{"compound": "NaBa3NbO6", "space_group": "R-3c", "method": "DFT (r2SCAN)", "remark": "without LO-TO splitting", "top zone-centre optical mode [cm^-1]": 675}
{"compound": "SrCrF6", "space_group": "R-3", "method": "r2SCAN+U", "remark": "has imaginary modes; without LO-TO splitting", "top zone-centre optical mode [cm^-1]": 617}
{"compound": "AlTa3(PO4)6", "space_group": "R3", "method": "DFT (r2SCAN)", "remark": "without LO-TO splitting", "top zone-centre optical mode [cm^-1]": 1331}
{"compound": "Al8C3N4", "space_group": "R-3m", "method": "DFT (r2SCAN)", "remark": "without LO-TO splitting", "top zone-centre optical mode [cm^-1]": 864}
{"compound": "AgCuCdSnSe4", "space_group": "I-4", "method": "r2SCAN+rVV10", "remark": "without LO-TO splitting", "top zone-centre optical mode [cm^-1]": 217}
{"compound": "CuPtGaO4", "space_group": "Imma", "method": "DFT (r2SCAN)", "remark": "without LO-TO splitting", "top zone-centre optical mode [cm^-1]": 609}
{"compound": "Ir2Al9", "space_group": "P2_1/c", "method": "DFT (r2SCAN)", "remark": "without LO-TO splitting", "top zone-centre optical mode [cm^-1]": 466}
{"compound": "Ca2ScWO6", "space_group": "P2_1/c", "method": "r2SCAN+U", "remark": "without LO-TO splitting", "top zone-centre optical mode [cm^-1]": 806}
{"compound": "C4H14F5N2Sc", "space_group": "Ibam", "method": "r2SCAN+rVV10", "remark": "without LO-TO splitting", "top zone-centre optical mode [cm^-1]": 3486}
{"compound": "KMo2O2Cl7", "space_group": "C2/c", "method": "r2SCAN+U+rVV10", "remark": "without LO-TO splitting", "top zone-centre optical mode [cm^-1]": 1036}
{"compound": "Sr3Hf2TiO9", "space_group": "P-3m1", "method": "DFT (r2SCAN)", "remark": "has imaginary modes; without LO-TO splitting", "top zone-centre optical mode [cm^-1]": 865}
{"compound": "KSmSe2", "space_group": "R-3m", "method": "r2SCAN+rVV10", "remark": "without LO-TO splitting", "top zone-centre optical mode [cm^-1]": 178}